Calculated properties

compound  case  functional  remark  result
step Al(CH3CH(CH2)CH3)Cl2* → AlCl2* + CH3CH(CH2)CH3* on the Al/Sc-terminated Al3Sc(111) surface  -  optB88-vdW//rev-vdW-DF2  this method puts whole depositions too far uphill  energy change of the surface reaction, each species adsorbed on its own 0.33 eV
hydrogen-transfer step NH3* + Me-amd* → NH2* + HMe-amd* over Ru(10-15)  HMe-amd: N,N'-dimethylacetamidine, Me-amd: N,N'-dimethylacetamidinate  RPBE//rev-vdW-DF2  not checked against measurements  energy change of the surface reaction, each species adsorbed on its own 0.11 eV
elementary step CoCl* + H* ⟶ Co* + HCl* on Al/Co-terminated CoAl(110)  -  r2SCAN+rVV10//rev-vdW-DF2  this method puts whole depositions too far uphill; the energy of spin polarization is rev-vdW-DF2's; the program warned about an electronic state; the slab's lower magnetic state isn't used  energy change of the surface reaction, each species adsorbed on its own 2.26 eV
the reaction CH3CH2C(C)O* → CH3CHC(C)O* + H* on Mo(321)  -  rev-vdW-DF2  not checked against measurements  energy change of the surface reaction, each species adsorbed on its own -0.24 eV
amorphous Al2O3 surface with an OH density of 7.2 nm⁻²  reaction HBpin → B(pin)* + H* (HBpin = pinacolborane), 1.11 nm² supercell  r2SCAN+rVV10  not checked against measurements; one patch of a glass that a learned potential made; the product is barely a minimum; the slab has a lower form  reaction energy from the separated reactants to the adsorbed products -0.45 eV
the reaction SiH2OH* → SiHOH* + H* on Si-terminated tetragonal MoSi2(112)  -  RPBE//rev-vdW-DF2  not checked against measurements  energy change of the surface reaction, each species adsorbed on its own -0.37 eV
otherwise H-covered Si(001)-2×1, with its top layer of Ge  reaction Cl* + H* → HCl(g) (recombinative desorption) with one atom from each of two neighbouring top atoms that aren't dimerised (GeH-Cl and GeH-H), 2.36 nm² cell  HSE06-D3(BJ)//r2SCAN+rVV10  not checked against measurements  reaction energy with products at infinite separation 0.49 eV
methylated amorphous SiO2 (a model of SiOCH), with 2.8 Si-CH3 and 1.4 OH per nm²  reaction [C8H18O3P]* + Ru(tmm)(CO)3 → [C8H18O3P]Ru(tmm)(CO)2* + CO (Ru(tmm)(CO)3 = tricarbonyl(trimethylenemethane)ruthenium) at a full inhibitor layer of octylphosphonic acid (bound by OctPO3H2 + OH* → PC8H18O3* + H2O; 0.7 per nm²), 1.45 nm² cell  optB88-vdW//r2SCAN+rVV10  not checked against measurements; one patch of a glass that a learned potential made; the separated products may be too high; the slab may have a lower form  reaction energy from the separated reactants to the separated products 1.08 eV
Al(C2H5)2I* dissociation into Al(C2H5)I* and C2H5* on the Al-terminated θ-CuAl2(001) surface  -  rev-vdW-DF2  this method puts whole depositions too far uphill  energy change of the surface reaction, each species adsorbed on its own -0.16 eV
organosilicate glass (SiCOH) with one methyl group to each Si (modelled as Si22C22O33H66)  reaction Si-O + H2O → Si-OH + H-O of one molecule with one Si-O bond, mean over 3 typical bonds  r2SCAN on r2SCAN+rVV10 geometries  the same calculation in r2SCAN+rVV10 missed its lab check on reaction energies; the glass is a bond-switching model  energy change on reaction, starting from the free gas and the gas-free glass (negative when favoured) 0.13 eV
reaction cyclo[CH2CH2CH2CH2CH2CH2]* → cyclo[CH2CH2CH2CH2CH2CH]* + H* on Si-terminated TiSi(210) (axes b < c < a)  -  r2SCAN+rVV10//rev-vdW-DF2  not checked against measurements  energy change of the surface reaction, each species adsorbed on its own 0.45 eV
the reaction SiH2SiH2* → 2 SiH2* on Si-terminated C54-TiSi2(111)  -  rev-vdW-DF2  not checked against measurements  energy change of the surface reaction, each species adsorbed on its own -0.10 eV